Relaxed structures from a DFT study of Sn on Ga's site at the As core of the 30° Shockley partial in GaAs (F-43m)

They can include metastable forms and reference structures, such as a clean host or a free molecule. Learned potentials proposed many of the starting structures, and made any amorphous part.

The defect in the dipole's cell (As288Ga287Sn, charge +1), relaxed in r2SCAN:
576
Lattice="21.4436 -19.6645 0.9696 20.3312 19.6645 -0.8532 0 0 16.0337" pbc="T T T"
As 12.5 9.414 -0.36
Ga 28.723 10.218 -0.288
As 17.201 6.134 -0.183
As 24.152 6.12 -0.152
Ga 19.522 6.941 -0.151
Ga 26.459 6.932 -0.206
As 19.491 9.394 -0.163
As 26.427 9.384 -0.21
Ga 14.838 10.219 -0.232
Ga 21.808 10.204 -0.158
As 14.857 12.678 -0.205
Ga 24.115 13.47 -0.152
As 21.915 2.85 -0.071
Ga 17.271 3.683 -0.117
Ga 24.22 3.668 -0.098
As 21.806 12.659 -0.123
Ga 17.19 13.487 -0.132
As 24.134 15.928 -0.078
Ga 22.027 0.399 0.046
As 17.25 15.943 -0.047
Ga 19.58 16.773 -0.02
As 12.973 -0.459 0.142
Ga 15.22 0.413 0.054
Ga 26.86 -2.856 0.237
Ga 12.99 -2.924 0.288
As 29.295 -6.93 0.401
As 31.643 -3.583 0.394
Ga 10.731 -6.316 0.469
Ga 31.626 -6.062 0.494
As 10.761 -3.906 0.475
As 8.392 -7.012 0.594
Ga 6.099 -2.914 0.716
Ga 34 -2.806 0.861
As 6.139 -0.425 0.855
Ga 3.879 0.382 0.959
As 41.221 -0.426 1.098
Ga 38.93 0.411 1.159
As 4.079 2.849 1.201
As 34.161 -0.365 1.278
Sn 6.578 3.685 1.27
As 6.642 6.29 1.37
Ga 34.486 3.746 1.505
As 34.525 6.188 1.535
Ga 9.039 6.966 1.566
Ga 11.343 10.269 1.619
As 11.447 2.808 1.693
As 32.189 2.993 1.674
As 13.698 6.134 1.724
Ga 29.908 6.992 1.671
As 29.891 9.432 1.693
As 9.594 -0.637 1.761
Ga 13.766 3.68 1.801
Ga 27.68 3.676 1.85
As 27.622 6.132 1.79
Ga 16.029 6.95 1.807
As 16.005 9.404 1.786
As 22.963 9.386 1.842
Ga 18.331 10.213 1.839
Ga 25.272 10.196 1.803
As 25.263 12.649 1.834
As 18.437 2.857 1.911
As 25.383 2.854 1.91
Ga 20.75 3.671 1.921
As 20.683 6.122 1.862
Ga 22.996 6.934 1.853
As 18.34 12.668 1.875
Ga 20.659 13.482 1.893
As 23.219 -0.42 2.048
As 30.042 -0.409 1.954
Ga 25.52 0.402 2.009
As 20.705 15.938 1.977
Ga 23.02 16.758 1.96
As 16.28 -0.416 2.114
Ga 11.775 0.389 2.079
Ga 18.579 0.408 2.07
As 18.725 -16.789 2.208
Ga 21.03 -15.952 2.175
As 21.042 -3.684 2.19
Ga 16.411 -2.869 2.217
Ga 23.354 -2.869 2.192
As 21.099 -13.5 2.251
Ga 16.494 -12.669 2.312
Ga 23.411 -12.674 2.261
As 16.5 -10.219 2.335
As 23.444 -10.222 2.289
Ga 18.806 -9.403 2.291
Ga 25.765 -9.404 2.332
As 18.787 -6.952 2.274
As 25.765 -6.951 2.306
Ga 21.098 -6.136 2.257
As 14.118 -3.706 2.307
As 28.052 -3.677 2.285
Ga 30.373 -2.82 2.321
Ga 14.156 -6.161 2.352
Ga 28.092 -6.13 2.378
Ga 9.56 -3.028 2.408
Ga 32.169 0.654 2.377
As 30.458 -10.233 2.486
Ga 11.876 -9.446 2.466
As 11.862 -7.003 2.496
As 32.797 -6.925 2.536
Ga 7.234 -6.209 2.613
As 7.251 -3.761 2.667
Ga 35.141 -6.145 2.758
As 35.191 -3.689 2.843
Ga 7.504 0.354 2.755
Ga 37.546 -2.889 2.937
As 2.823 -0.439 2.984
Ga 0.539 0.414 3.037
As 37.789 -0.436 3.146
Ga 35.505 0.366 3.243
As 7.856 2.762 3.374
As 35.614 2.855 3.46
Ga 10.234 3.608 3.632
As 10.178 6.085 3.608
Ga 33.377 6.987 3.56
Ga 31.083 3.845 3.689
As 31.05 6.259 3.679
Ga 12.514 6.943 3.705
As 12.501 9.414 3.652
Ga 28.737 10.218 3.717
As 14.935 2.854 3.85
As 28.841 2.859 3.841
As 17.195 6.126 3.828
Ga 26.466 6.944 3.799
As 19.492 9.393 3.845
As 26.433 9.396 3.797
Ga 14.835 10.226 3.779
As 14.849 12.686 3.807
As 21.919 2.853 3.934
Ga 17.263 3.673 3.896
Ga 24.222 3.669 3.909
As 24.161 6.122 3.854
Ga 19.518 6.938 3.859
Ga 21.81 10.206 3.851
As 21.816 12.663 3.884
Ga 17.181 13.489 3.882
Ga 24.13 13.477 3.857
As 24.179 15.937 3.931
Ga 22.063 0.403 4.043
Ga 28.913 0.379 3.98
As 17.232 15.944 3.974
Ga 19.559 16.772 3.996
As 19.768 -0.418 4.064
As 26.627 -0.422 4.057
Ga 15.063 0.409 4.088
As 22.162 -16.785 4.179
Ga 17.572 -15.963 4.231
Ga 24.472 -15.935 4.233
As 17.578 -3.69 4.218
As 24.53 -3.689 4.22
Ga 19.879 -2.868 4.185
As 12.737 -0.438 4.201
As 17.635 -13.504 4.299
As 24.573 -13.486 4.271
Ga 19.942 -12.679 4.266
As 19.961 -10.224 4.292
Ga 22.275 -9.405 4.291
As 15.327 -6.964 4.341
As 22.263 -6.953 4.271
Ga 17.629 -6.142 4.28
Ga 24.582 -6.14 4.296
Ga 12.943 -2.889 4.3
Ga 26.848 -2.865 4.253
Ga 26.89 -12.651 4.376
As 13.049 -10.243 4.438
As 26.947 -10.2 4.357
Ga 15.347 -9.413 4.351
As 29.299 -6.926 4.41
As 31.66 -3.581 4.4
Ga 29.288 -9.395 4.467
Ga 10.672 -6.149 4.487
Ga 31.632 -6.061 4.502
As 10.64 -3.667 4.501
As 8.384 -6.996 4.602
Ga 6.166 -2.921 4.723
As 6.411 -0.453 4.826
Ga 34.041 -2.844 4.854
Ga 4.087 0.406 4.939
Ga 32.255 0.649 4.86
As 41.148 -0.427 5.13
Ga 38.86 0.414 5.203
As 4.244 2.867 5.211
As 34.379 -0.431 5.274
Ga 6.577 3.694 5.309
As 6.651 6.149 5.375
Ga 34.508 3.752 5.484
As 34.533 6.192 5.544
As 32.227 2.974 5.638
Ga 8.994 6.944 5.57
Ga 11.334 10.264 5.628
As 11.404 2.788 5.732
As 13.686 6.118 5.74
Ga 29.903 7.002 5.709
As 29.889 9.439 5.713
Ga 13.742 3.657 5.822
Ga 27.671 3.681 5.827
As 27.617 6.136 5.798
Ga 16.02 6.94 5.816
As 16.002 9.397 5.792
Ga 18.33 10.208 5.846
Ga 25.271 10.191 5.813
As 25.258 12.642 5.849
As 30.243 -0.351 5.949
As 18.443 2.857 5.918
As 25.376 2.854 5.919
Ga 20.754 3.671 5.928
As 20.685 6.122 5.869
Ga 22.997 6.932 5.858
As 22.962 9.384 5.85
As 18.344 12.664 5.879
Ga 20.663 13.483 5.896
Ga 18.597 0.408 6.042
Ga 25.483 0.401 6.048
As 20.716 15.94 5.974
Ga 23.03 16.774 5.951
As 16.305 -0.421 6.061
As 23.193 -0.423 6.075
As 18.706 -16.787 6.223
Ga 21.015 -15.952 6.197
As 21.039 -3.686 6.205
Ga 16.412 -2.874 6.21
Ga 23.35 -2.871 6.204
As 21.094 -13.497 6.263
Ga 16.5 -12.666 6.319
Ga 23.408 -12.667 6.281
As 16.501 -10.217 6.348
As 23.446 -10.214 6.299
Ga 18.807 -9.402 6.303
As 18.786 -6.951 6.288
As 25.773 -6.938 6.316
Ga 14.161 -6.164 6.346
Ga 21.096 -6.137 6.27
As 14.12 -3.71 6.286
As 28.075 -3.656 6.289
Ga 30.401 -2.782 6.319
Ga 11.631 0.378 6.273
Ga 11.876 -9.448 6.441
Ga 25.768 -9.392 6.352
As 11.865 -7.006 6.437
Ga 28.104 -6.115 6.387
As 30.454 -10.25 6.494
As 32.791 -6.928 6.547
Ga 7.229 -6.222 6.633
Ga 9.524 -3.014 6.624
As 7.227 -3.78 6.715
Ga 35.132 -6.144 6.778
As 35.175 -3.687 6.879
As 2.868 -0.421 6.914
Ga 37.525 -2.878 6.958
Ga 0.577 0.42 6.991
Ga 7.355 0.429 6.951
As 37.704 -0.419 7.202
As 9.52 -0.618 7.254
Ga 35.408 0.444 7.334
As 7.764 2.849 7.301
As 35.596 2.901 7.481
Ga 10.155 3.613 7.64
As 10.159 6.089 7.611
Ga 33.37 6.992 7.567
Ga 31.084 3.726 7.674
As 31.069 6.179 7.677
Ga 12.497 6.941 7.712
As 12.497 9.412 7.659
Ga 28.724 10.218 7.729
As 28.813 2.883 7.839
As 17.201 6.134 7.836
Ga 26.459 6.932 7.811
As 26.427 9.383 7.807
Ga 14.835 10.219 7.785
As 14.857 12.678 7.812
Ga 29 0.44 7.913
As 14.956 2.853 7.857
As 21.916 2.85 7.945
Ga 17.27 3.684 7.901
Ga 24.221 3.668 7.919
As 24.153 6.12 7.865
Ga 19.522 6.942 7.867
As 19.491 9.394 7.854
Ga 21.808 10.204 7.859
As 21.806 12.659 7.894
Ga 17.189 13.488 7.885
Ga 24.115 13.471 7.865
As 24.136 15.927 7.94
As 26.699 -0.409 8.033
As 17.25 15.943 7.97
Ga 19.58 16.775 7.997
As 19.725 -0.416 8.082
Ga 15.219 0.414 8.071
Ga 22.027 0.399 8.062
As 22.186 -16.784 8.173
Ga 17.571 -15.957 8.249
Ga 24.509 -15.95 8.19
As 17.561 -3.685 8.228
As 24.54 -3.681 8.227
Ga 19.866 -2.866 8.195
As 12.973 -0.458 8.16
As 17.634 -13.5 8.31
As 24.584 -13.497 8.27
Ga 19.941 -12.678 8.277
Ga 26.914 -12.684 8.343
As 19.965 -10.223 8.302
Ga 22.278 -9.403 8.301
As 22.269 -6.95 8.279
Ga 17.617 -6.139 8.29
Ga 24.588 -6.133 8.304
Ga 12.989 -2.921 8.305
Ga 26.86 -2.856 8.254
As 13.027 -10.223 8.446
As 26.95 -10.223 8.359
Ga 15.335 -9.412 8.36
As 15.311 -6.96 8.352
As 29.294 -6.931 8.419
As 31.643 -3.584 8.412
Ga 29.283 -9.402 8.471
Ga 10.73 -6.31 8.486
Ga 31.624 -6.063 8.513
As 10.759 -3.899 8.492
As 8.393 -7.013 8.611
Ga 6.098 -2.909 8.734
Ga 33.999 -2.806 8.878
As 6.137 -0.431 8.873
Ga 3.9 0.44 8.981
As 41.222 -0.425 9.114
Ga 38.931 0.411 9.176
As 4.217 2.884 9.22
As 34.161 -0.365 9.295
Ga 6.574 3.693 9.284
As 6.637 6.149 9.386
Ga 34.485 3.747 9.522
As 34.524 6.188 9.552
Ga 8.982 6.939 9.576
Ga 11.331 10.26 9.636
As 11.432 2.811 9.703
As 32.187 2.993 9.691
As 13.694 6.133 9.74
Ga 29.908 6.992 9.688
As 29.891 9.432 9.71
As 9.586 -0.625 9.78
Ga 13.751 3.679 9.816
As 27.623 6.132 9.807
Ga 16.024 6.948 9.824
As 16.004 9.403 9.803
Ga 25.273 10.196 9.82
As 25.264 12.648 9.85
As 18.438 2.856 9.928
As 25.383 2.854 9.927
Ga 20.751 3.671 9.937
Ga 27.68 3.676 9.867
As 20.683 6.122 9.879
Ga 22.996 6.933 9.87
As 22.963 9.386 9.859
Ga 18.33 10.213 9.855
As 18.34 12.669 9.891
Ga 20.66 13.484 9.909
As 30.041 -0.409 9.971
Ga 25.52 0.402 10.026
As 20.708 15.94 9.992
Ga 23.022 16.768 9.972
As 16.28 -0.416 10.131
As 23.219 -0.419 10.065
Ga 11.768 0.395 10.092
Ga 18.579 0.408 10.087
As 18.725 -16.789 10.225
Ga 21.033 -15.955 10.192
As 21.042 -3.684 10.207
Ga 16.41 -2.869 10.234
Ga 23.354 -2.868 10.209
As 21.101 -13.501 10.268
Ga 16.493 -12.668 10.328
Ga 23.417 -12.678 10.278
As 23.446 -10.224 10.306
Ga 18.806 -9.403 10.307
Ga 25.768 -9.406 10.349
As 18.787 -6.951 10.29
As 25.765 -6.952 10.323
Ga 21.097 -6.135 10.274
As 14.118 -3.706 10.323
As 28.051 -3.677 10.302
Ga 30.373 -2.82 10.338
As 16.499 -10.219 10.351
Ga 14.156 -6.16 10.369
Ga 28.091 -6.13 10.395
Ga 9.557 -3.016 10.423
Ga 32.168 0.654 10.394
As 30.45 -10.252 10.502
Ga 11.876 -9.445 10.483
As 11.862 -7.002 10.511
As 32.794 -6.931 10.553
Ga 7.234 -6.209 10.629
As 7.252 -3.763 10.681
Ga 35.137 -6.148 10.774
Ga 7.498 0.409 10.752
As 35.19 -3.691 10.86
Ga 37.545 -2.89 10.953
As 2.828 -0.429 10.986
Ga 0.543 0.419 11.05
As 37.788 -0.437 11.161
Ga 35.505 0.366 11.259
As 7.802 2.825 11.263
As 35.612 2.855 11.476
Ga 10.176 3.596 11.624
As 10.168 6.078 11.611
Ga 33.377 6.987 11.577
Ga 31.083 3.845 11.706
As 31.049 6.259 11.696
Ga 12.5 6.938 11.717
As 12.497 9.409 11.667
Ga 28.737 10.218 11.735
As 17.194 6.126 11.843
Ga 26.466 6.944 11.816
As 26.433 9.396 11.814
Ga 14.832 10.223 11.794
As 14.847 12.684 11.823
As 14.936 2.854 11.86
As 28.841 2.859 11.859
Ga 17.262 3.673 11.911
Ga 24.222 3.669 11.926
As 24.161 6.122 11.871
Ga 19.517 6.938 11.876
As 19.492 9.393 11.861
Ga 21.81 10.206 11.867
As 21.816 12.663 11.9
Ga 17.18 13.488 11.898
Ga 24.13 13.477 11.871
As 24.179 15.938 11.942
Ga 28.913 0.379 11.997
As 21.92 2.853 11.951
As 17.232 15.943 11.99
Ga 19.558 16.771 12.009
As 19.768 -0.417 12.081
As 26.627 -0.422 12.074
Ga 15.062 0.409 12.104
Ga 22.062 0.403 12.06
As 22.177 -16.784 12.188
Ga 17.57 -15.963 12.245
Ga 24.5 -15.948 12.191
As 17.577 -3.69 12.234
As 24.529 -3.688 12.236
Ga 19.879 -2.868 12.202
As 12.736 -0.438 12.212
As 17.635 -13.504 12.315
As 24.579 -13.495 12.283
Ga 19.941 -12.68 12.278
Ga 26.907 -12.674 12.34
As 19.961 -10.224 12.308
Ga 22.274 -9.405 12.304
As 22.263 -6.953 12.287
Ga 17.629 -6.141 12.296
Ga 24.582 -6.139 12.31
Ga 12.943 -2.889 12.316
Ga 26.848 -2.864 12.27
As 26.948 -10.216 12.366
Ga 15.347 -9.413 12.368
As 15.327 -6.964 12.357
As 29.298 -6.929 12.426
As 31.659 -3.582 12.416
As 13.049 -10.243 12.454
Ga 29.284 -9.399 12.475
Ga 10.672 -6.149 12.502
Ga 31.63 -6.063 12.517
As 10.64 -3.668 12.514
As 8.384 -6.997 12.619
Ga 6.167 -2.918 12.731
As 6.408 -0.451 12.816
Ga 34.04 -2.844 12.871
Ga 4.085 0.406 12.946
Ga 32.255 0.649 12.877
As 41.147 -0.427 13.141
Ga 38.859 0.414 13.217
As 4.241 2.866 13.208
Ga 6.574 3.691 13.228
As 34.379 -0.432 13.291
As 6.649 6.146 13.373
Ga 34.508 3.752 13.501
As 34.533 6.192 13.56
Ga 8.992 6.941 13.569
Ga 11.333 10.262 13.642
As 11.404 2.783 13.722
As 32.227 2.973 13.655
Ga 29.903 7.001 13.726
As 29.889 9.439 13.73
Ga 13.743 3.654 13.83
Ga 27.671 3.68 13.845
As 13.684 6.116 13.751
As 27.617 6.136 13.815
Ga 16.018 6.939 13.831
As 16.001 9.396 13.808
Ga 25.271 10.191 13.83
As 18.443 2.857 13.933
As 25.376 2.854 13.936
Ga 20.754 3.67 13.944
As 20.685 6.122 13.886
Ga 22.997 6.932 13.874
As 22.962 9.384 13.867
Ga 18.329 10.207 13.862
As 25.257 12.643 13.865
As 18.342 12.663 13.895
Ga 20.662 13.48 13.912
As 30.243 -0.351 13.965
As 20.712 15.937 13.989
Ga 23.027 16.764 13.961
As 16.304 -0.422 14.077
As 23.192 -0.423 14.092
Ga 18.597 0.408 14.059
Ga 25.483 0.401 14.065
As 18.706 -16.787 14.236
Ga 21.015 -15.952 14.195
As 21.039 -3.686 14.222
Ga 16.412 -2.874 14.227
Ga 23.35 -2.871 14.221
As 21.094 -13.498 14.276
Ga 16.5 -12.666 14.334
Ga 23.408 -12.667 14.277
As 23.445 -10.215 14.312
Ga 18.807 -9.402 14.318
As 18.785 -6.951 14.305
As 25.773 -6.939 14.329
Ga 21.096 -6.137 14.286
As 14.12 -3.711 14.301
As 28.075 -3.656 14.306
Ga 30.401 -2.782 14.335
Ga 11.636 0.38 14.286
As 16.501 -10.217 14.364
Ga 25.768 -9.392 14.351
Ga 14.161 -6.165 14.363
Ga 28.103 -6.116 14.4
As 30.453 -10.252 14.506
Ga 11.876 -9.449 14.457
As 11.866 -7.007 14.452
As 32.791 -6.929 14.563
Ga 7.228 -6.221 14.649
Ga 9.528 -3.024 14.638
As 7.226 -3.778 14.728
Ga 35.132 -6.145 14.794
As 35.175 -3.688 14.896
As 2.859 -0.431 14.915
Ga 7.353 0.383 14.941
Ga 37.525 -2.878 14.974
Ga 0.57 0.415 15.004
As 37.704 -0.419 15.218
As 7.838 2.815 15.191
As 9.527 -0.629 15.269
Ga 35.408 0.444 15.351
As 35.597 2.901 15.497
As 10.165 6.095 15.619
Ga 33.37 6.992 15.584
Ga 10.22 3.624 15.654
Ga 31.085 3.726 15.692
As 31.069 6.178 15.694
Ga 12.508 6.944 15.726
Ga 29 0.44 15.929
As 14.957 2.852 15.869
As 28.813 2.883 15.856
As 19.725 -0.416 16.099
As 26.7 -0.41 16.05
As 22.17 -16.786 16.182
Ga 24.481 -15.938 16.15
As 17.561 -3.685 16.245
As 24.54 -3.682 16.243
Ga 19.866 -2.867 16.212
Ga 17.573 -15.958 16.263
As 17.634 -13.501 16.327
As 24.574 -13.491 16.281
Ga 19.941 -12.678 16.29
Ga 26.893 -12.661 16.305
As 19.965 -10.224 16.318
Ga 22.278 -9.403 16.314
As 22.269 -6.951 16.296
Ga 17.617 -6.139 16.307
Ga 24.588 -6.134 16.318
As 26.947 -10.208 16.368
Ga 15.335 -9.412 16.377
As 15.311 -6.96 16.369
As 13.027 -10.223 16.463
Ga 29.287 -9.399 16.479
